Computed values

We ran DFT-PBEsol on Cd substituting for Cr in CrRh3 [Pm-3m] (1 in 8) and found that its substitutional energy is 0.58 eV. We ran HSE03 on Ge<sub>9</sub>C [#8] and found that its theoretical energy gap is 0.00 eV. When the LaPd<sub>4</sub>Sn<sub>2</sub> (100) surface [#136] (film thickness 4.0 Å) is calculated with DFT-PBEsol, the workfunction is 4.38 eV. We ran WC on the Ru<sub>3</sub>Rh<sub>2</sub>CoAl<sub>6</sub> (001) surface [#71] (film thickness 6.3 Å) and found that its workfunction is 4.69 eV. When the ordered AlAs<sub>0.4</sub>Sb<sub>0.6</sub> (11-20) surface [#160] (film thickness 6.3 Å) is calculated with DFT (r2SCAN), the theoretical minimum direct band gap is 0.395 eV. We ran DFT (r2SCAN) on Cr substituting for V (site 1 of 4) in ZrTi3V8 [P3m1] (1 in 24) and found that its substitutional energy is -0.10 eV. We ran DFT (LDA) on a freestanding sheet of SnZnS<sub>2</sub> [#186] (number of layers: 1) (remark: doubtful) and found that its E<sub>vac</sub> − E<sub>CBM</sub> is 3.52 eV. When N substituting for O (next to 1 Ge) in U2SiGeO8 [I-4] (6.25% N) is calculated with LDA+U, the total spin magnetic moment of the cell is 7 μB and the largest local magnetic moment (spin contribution) is 1.945 μB. We ran hybrid DFT (HSE06) on the (101) surface of Ti4VGe3 [I4/mcm] (6.6 Å film) and found that its theoretical energy gap is 0.00 eV. We ran DFT (r2SCAN) on the Ca<sub>3</sub>Mg<sub>4</sub> (101) surface [#139] (film thickness 11.1 Å) (remark: doubtful) and found that its D(E) averaged from about 0.2 eV below to about 0.2 eV above E<sub>F</sub> is 0.679 states/eV per atom. We ran DFT-PBEsol on CsRbCuAuCl6 [I-4m2] and found that its ΔH<sub>f</sub> is -1.15 eV per atom. We ran HISS on a thin (001)-oriented layer of BaCaSn (t ≈ 10 Å, outermost Ba atoms replaced with Mg) and found that its E<sub>vac</sub> − E<sub>VBM</sub> is 3.39 eV. We ran PBEsol+D3 on a neutral Cs vacancy defect (next to 4 Cs, 3 Cu, 4 Rb and 3 Sb) in Cs<sub>3</sub>Rb<sub>2</sub>CuSb<sub>2</sub> [#166] (supercell size: 32 atoms, reference: pure elements) (remark: doubtful: it includes the strain energy of another functional's geometry) and found that its formation energy is 1.69 eV. We ran DFT-PBEsol on Ni<sub>6</sub>Cu<sub>7</sub>Al [#38] and found that its D(E) averaged from about 0.4 eV below to about 0.4 eV above E<sub>F</sub> is 0.939 states/eV per atom, its spin polarization near the Fermi level is -7.65 % and its largest local magnetic moment (spin contribution) is 0.220 μB. We ran DFT (r2SCAN) on Ti<sub>2</sub>TaCrN<sub>3</sub> [#12] and found that its D(E) averaged from about 0.4 eV below to about 0.4 eV above E<sub>F</sub> is 0.455 states/eV per atom, its spin polarization near the Fermi level is -0.13 %, its largest local magnetic moment (spin contribution) is 2.260 μB and its mixing energy relative to Ti<sub>2</sub>Cr<sub>2</sub>N<sub>3</sub> and Ti<sub>2</sub>Ta<sub>2</sub>N<sub>3</sub> in the I4/mmm structure is -40.68 meV/atom. We ran MACE-MPA-0 (machine-learned potential) on Ta<sub>4</sub>Nb<sub>3</sub>C<sub>7</sub> [#166] and found that its polycrystalline shear modulus in the Voigt-Reuss-Hill approximation is 200.6 GPa, its isotropic Young's modulus in the Voigt–Reuss–Hill (VRH) scheme is 508.2 GPa, its elastic stiffness c11 is 619.1 GPa, its elastic stiffness c12 is 217.1 GPa, its elastic stiffness c13 is 252.5 GPa and its elastic stiffness c33 is 582.8 GPa. We ran MGGAC on substitutional Ga on the Al site in Hf<sub>2</sub>Ta<sub>2</sub>AlC<sub>3</sub> [#194] (doped with 25% gallium) and found that its D(E) averaged from about 0.4 eV below to about 0.4 eV above E<sub>F</sub> is 0.250 states/eV per atom. When substitutional P on the B site in LaIr<sub>4</sub>B<sub>4</sub> [#86] (1 in every 16 substituted) is calculated with DFT (r2SCAN), the lattice parameter along the a axis is 7.783 Å, the cell parameter along the c axis is 3.972 Å, the average bond length at the dopant site (5 nearest neighbors) is 2.232 Å and the relative change in volume per atom is 2.002 %. We ran DFT (r2SCAN) on the CaPd<sub>2</sub>Sn (100) surface [#33] (film thickness 7.5 Å) and found that its ⟨d<sub>NN</sub>⟩ is 2.711 Å, its distance between the top and bottom atomic planes of the slab is 6.420 Å and its shortest interatomic contact is 2.597 Å. We ran HSE12 on a thin (11-20)-oriented layer of Pt<sub>2</sub>NiAg (t ≈ 8 Å, outermost Ag atoms replaced with Zn) (remark: doubtful: the cells may be in different spin or electronic states, so their differences needn't come from the stated change) and found that its D(E) averaged from about 0.2 eV below to about 0.2 eV above E<sub>F</sub> is 0.227 states/eV per atom, its spin polarization near the Fermi level is -11.55 % and its largest local magnetic moment (spin contribution) is 1.512 μB. When the LiC<sub>2</sub>HO<sub>2</sub> (010) surface [#2] (film thickness 9.4 Å) is calculated with vdW-DF-C09, the E<sub>vac</sub> − E<sub>VBM</sub> is 6.37 eV. We ran SevenNet-0 (machine-learned potential) on the ordered Ga<sub>0.2</sub>Al<sub>0.8</sub>P<sub>0.2</sub>As<sub>0.8</sub> (010) surface [#44] (film thickness 10.0 Å) and found that its surface energy γ is 0.62 J/m^2. When Ti<sub>2</sub>ZrMoSe<sub>8</sub> [#12] is calculated with DFT (LDA), the theoretical energy gap is 0.00 eV. When In2AlAs3 [P-3m1] is calculated with hybrid DFT (HSE06), the theoretical energy gap is 0.00 eV. We ran DFT (r2SCAN) on Bi substituting for Te (next to 1 Cd and 3 Zn) in Cd3Zn4S3Te4 [R3m] (1 in 12) (remark: doubtful) and found that its total spin magnetic moment of the cell is 0.213 μB and its largest local magnetic moment (spin contribution) is 0.043 μB. When a neutral O vacancy defect (next to 1 Mn and 1 Nb) in Ba<sub>3</sub>MnNb<sub>2</sub>O<sub>9</sub> [#164] (30-atom supercell) is calculated with vdW-DF2, the total spin magnetic moment of the cell is 8.008 μB and the largest local magnetic moment (spin contribution) is 4.274 μB. When the (10-10) surface of Pb6Se5Te [P-3m1] (7.5 Å film) is calculated with DFT (r2SCAN), the E<sub>vac</sub> − E<sub>VBM</sub> is 5.19 eV. When the K<sub>3</sub>BAs<sub>2</sub> (110) surface [#15] (film thickness 6.3 Å) is calculated with hybrid DFT (HSE06), the surface energy γ is 0.22 J/m^2. When the ordered Ga<sub>0.2</sub>Al<sub>0.8</sub>As<sub>0.8</sub>Sb<sub>0.2</sub> (100) surface [#119] (film thickness 8.2 Å) is calculated with DFT-PBEsol, the surface energy γ is 0.72 J/m^2. When Ta3B4 [Immm] is calculated with rev-vdW-DF2, the theoretical energy gap is 0.00 eV. When the MgLa<sub>3</sub>Al<sub>2</sub> (110) surface [#123] (film thickness 7.9 Å) is calculated with DFT-PBEsol, the workfunction is 3.22 eV. We ran r2SCAN+SOC on the Ga<sub>2</sub>AlN<sub>2</sub>P (100) surface [#44] (film thickness 5.1 Å) and found that its E<sub>vac</sub> − E<sub>VBM</sub> is 5.57 eV.